{"compound": "a free-standing (110) film of 7 cation layers cut from tetragonal (P42/nmc) Hf0.5Zr0.5O2", "system": "indexed on a 3.6 × 3.6 × 5.2 Å cell, Hf and Zr in alternate planes, bare", "method": "r2SCAN+rVV10", "remark": "this method missed its lab check; the film left that phase as it relaxed, and what it became depends on the search", "percent change in the distance between cation planes 1 and 2 with respect to the bulk (counting from the side with the higher vacuum level) [%]": 6.4, "percent change in the distance between cation planes 2 and 3 with respect to the bulk (counting from the side with the higher vacuum level) [%]": 4.2, "percent change in the distance between cation planes 3 and 4 with respect to the bulk (counting from the side with the higher vacuum level) [%]": 5.2, "percent change in the distance between cation planes 4 and 5 with respect to the bulk (counting from the side with the higher vacuum level) [%]": 4.4, "percent change in the distance between cation planes 5 and 6 with respect to the bulk (counting from the side with the higher vacuum level) [%]": 5.1, "percent change in the distance between cation planes 6 and 7 with respect to the bulk (counting from the side with the higher vacuum level) [%]": 4.8}
{"compound": "Ruddlesden-Popper phase Sr2TiO4 with 1 La-for-Sr and 1 Sc-for-Ti substitutions per 4 formula units", "system": "most stable configuration found, fully relaxed cell, P1 symmetry", "method": "r2SCAN+rVV10", "remark": "not checked against measurements", "effective coordination number of La": 7.1, "greatest distance of any La atom from its ideal site [angstrom]": 0.15, "⟨Ti–X⟩ bond length [angstrom]": 1.951, "d_min of Ti bonds [angstrom]": 1.897, "effective coordination number of Ti": 5.8, "greatest distance of any Ti atom from its ideal site [angstrom]": 0.07}
{"compound": "clean Ru(0001)", "system": "reaction Ru(tmm)(CO)3 → Ru(tmm)(CO)2* + CO* (Ru(tmm)(CO)3 = tricarbonyl(trimethylenemethane)ruthenium) at a full inhibitor layer of methanethiol (bound by MeSH → CH3S* + ½ H2; 6.3 per nm²), supercell area of 1.57 nm²", "method": "rev-vdW-DF2//r2SCAN+rVV10", "remark": "not checked against measurements; from a constrained structure, not a true saddle; the inhibitors move aside, over an unknown barrier; the top may be a constrained point on the way into the layer", "ΔE_TS (vs. separated reactants) [eV]": 1.79, "shift of the transition-state energy by the inhibitor, inhibited less uninhibited surface, each at its best site [eV]": 5.13}
{"compound": "vacant O site near the interface of (001)-oriented monoclinic HfO2 on amorphous SiO2", "system": "5.9 Å into the monoclinic HfO2 from interface 1, total charge 0, reaction: among the atoms of the O vacancy + H2, a step that breaks Hf-H, Hf-H and Hf-H and forms Hf-H and Hf-H", "method": "r2SCAN+rVV10", "remark": "one path at one site in one model; a more direct path may be much lower; not checked against measurements", "ΔE‡ (forward) [eV]": 0.26, "reverse barrier [eV]": 0.14}